{"formula": "LiZr₃Zn₂N", "sg": "#227", "xc": "r2SCAN", "formation energy per atom [eV per atom]": -0.74}
{"formula": "Na₁₁La₃H₈O₆", "sg": "#65", "case": "site: La1", "xc": "r2SCAN+U, at the ground state's structure", "Ce(III) 5d level depth below E_C (est.) [eV]": 0.46}
{"formula": "HgMoO₄", "sg": "#15", "xc": "r2SCAN", "mass density [g/cm³]": 7.24, "E_compound − E_competing phases [meV per atom]": -63, "cohesive energy per atom [eV per atom]": 4.49}
{"formula": "15R-SiC", "sg": "#160", "measured": "Young's modulus 442 GPa (15R, single crystal, 298 K, nanoindentation, Lely platelet); SiC (phase not stated): shear modulus 168 GPa (298 K)", "xc": "r2SCAN", "shear modulus of elasticity [GPa]": 203, "elastic modulus (E) [GPa]": 469}
{"formula": "Na₁₄Li", "sg": "#87", "xc": "r2SCAN", "incompressibility [GPa]": 8}
{"formula": "Hf₁₆Nb₁₇Ge₁₅", "sg": "#8", "xc": "r2SCAN", "incompressibility [GPa]": 160}
{"formula": "(11-2)-oriented Zr₉C₆As₄ surface", "sg": "#12", "xc": "r2SCAN", "E_surf [J/m²]": 1.62}
{"formula": "(0001)-oriented Tl₃Sc₅O₁₂ surface", "sg": "#146", "xc": "r2SCAN", "E_surf [J/m²]": 0.88}